Computed values

At the r²SCAN level, an extra O atom in amorphous Ti35Si22N43 (mean over cells, at the highest saddle of the easiest endless path) (remark: a learned potential made the glass) shows a distance from O to the nearest host atom of 1.79 Å and a coordination number of O of 3.3.
According to r²SCAN, an additional O atom in a-Ta50Si20N30 (mean over cells, at the highest saddle of the easiest endless path) (remark: a learned potential made the glass) has a distance from O to the nearest host atom of 1.91 Å and a coordination number of O of 3.3.
At the r²SCAN level, an additional O atom in a-Ta50N32O18 (mean over cells, at the highest saddle of the easiest endless path) (remark: a learned potential made the glass) shows a distance from O to the nearest host atom of 1.95 Å and a coordination number of O of 3.3.
According to r²SCAN, an extra O atom in amorphous Mo2C (mean over cells, at the highest saddle of the easiest endless path) (remark: a learned potential made the glass) has a distance from O to the nearest host atom of 1.97 Å and a coordination number of O of 4.7.
At the r²SCAN level, an additional O atom in a-Ru50Ta50 (mean over cells, at the highest saddle of the easiest endless path) (remark: a learned potential made the glass) shows a distance from O to the nearest host atom of 2.00 Å and a coordination number of O of 3.3.